First-principles data

- LiK2AsS4 in #70: r2SCAN+rVV10 shifted to the HSE06 gap n_∞ 1.97, optical dielectric constant 3.88, RI at 589 nm 2.04, double refraction at long wavelengths 0.040, birefringence at 589 nm 0.050, Abbe no. 18
- Al5ZnNi6 in #65: r2SCAN width of the hyperbolic frequency range 0.00 eV, avg. Im ε_inter for λ from 800 to 2500 nm 4.7
- ordered ZnTe0.25Se0.75 in #160: r2SCAN+rVV10 first-order pressure coefficient of the electronic gap 44.1 meV/GPa, calculated band-gap deformation potential dE_g/d ln V -2.77 eV, calculated direct band gap deformation potential ∂E_g,dir/∂ln V -2.77 eV, B 62.9 GPa
- PtV8Ta3 in #160: r2SCAN R(450 nm) 57 %, R(550 nm) 61 %, R(633 nm) 61 %, R(650 nm) 61 %
- TmSO5H in #14: r2SCAN number of electrons in occupied 2p states per O atom 4.9, occupied O 2p band centre relative to the VBM -2.78 eV
- ScCu2Rb2S4 in #12: r2SCAN average volume per atom 22.0 Å³ per atom
- fairfieldite (Ca2Mn(PO4)2·2H2O): r2SCAN+U elastic stiffness C44 31.6 GPa, elastic stiffness C55 39.3 GPa, elastic stiffness C66 52.4 GPa, elastic stiffness C14 6.6 GPa, elastic stiffness C15 3.3 GPa, elastic stiffness C16 -5.7 GPa
- K2CuCl3F in Amm2: r2SCAN+rVV10 electron effective mass m* 6.60 m_e
- PtPdS2 in #53: r2SCAN mean atoms-in-molecules (AIM) charge on Pd 0.41 e, mean atoms-in-molecules (AIM) charge on Pt 0.30 e, mean atoms-in-molecules (AIM) charge on S -0.35 e
- InMg5Ba6 in #71: r2SCAN calculated band-gap energy 0.00 eV
- TiYO3 in #9: r2SCAN+U elastic stiffness C44 89.5 GPa, elastic stiffness C55 98.6 GPa, elastic stiffness C66 63.9 GPa, elastic stiffness C15 -12.3 GPa, elastic stiffness C25 0.3 GPa, elastic stiffness C35 -5.8 GPa
- Mn2LiRbBr6 in #15: r2SCAN+U+rVV10 number of electrons in occupied 4p states per Rb atom 6.0, occupied Rb 4p band centre relative to the VBM -9.11 eV, number of electrons in occupied 3d states per Mn atom 5.2, occupied Mn 3d band centre relative to the VBM -3.00 eV, number of electrons in occupied 4p states per Br atom 5.7, occupied Br 4p band centre relative to the VBM -1.51 eV
- K3La(AsO4)2 in P21: r2SCAN first-order pressure coefficient of the electronic gap 73.1 meV/GPa, calculated band-gap deformation potential dE_g/d ln V -3.53 eV, calculated direct band gap deformation potential ∂E_g,dir/∂ln V -3.36 eV, B 48.3 GPa
- UHgTl2Br8 in #10: r2SCAN+U N_v at 300 K 4.4e+19 per cm³, splitting between the top valence band and the next same-spin band 0.11 eV, E_VBM − E_VBM(opposite spin) 0.32 eV
- PdCs2I2Br4 in #139: r2SCAN+rVV10 electron DOS mass m_de 0.51 m_e, effective DOS N_c (T = 300 K) 9e+18 per cm³, splitting between the lowest and second-lowest conduction bands 0.75 eV, hole eff. mass 1.2 m_e, DOS effective mass m*_DOS (holes) 4.2 m_e, N_v at 300 K 2.2e+20 per cm³
- Cr4MgSe8 in #216: r2SCAN net magnetic moment μ 0.77 μ_B/atom